With SevenNet-l3i5 (machine-learned potential), we obtain for TaIrCuNi3 (R3m) an E_form of -0.25 eV/atom.